Simulation summary

delafossite CuAlO2 (R-3m) by PBE0 → enthalpy of formation -2.21 eV/atom